First-principles data

- rhombohedral TiMoCSi (space group R3m): TPSS (remark: doubtful: it includes the strain energy of another functional's geometry) formation energy from the elements -0.46 eV/atom